Simulation summary

Q: What does DFT-PBEsol give for the band of the antisymmetric B-Cl stretch of Cl bonded to B (mixed with the skeletal bend at B bonded to two Cl and O; one mode per cell) at the reacting site after the step O-H* + BCl3 → O-BCl2* + HCl on hydroxylated α-cristobalite SiO2(101) (single silanols, 4.9 OH/nm²) (1.6 nm² surface cell) (remark: not checked against measurements; the product may have lower forms)?
A: The IR band intensity per simulation cell (electric field along the surface normal) is 20 km/mol.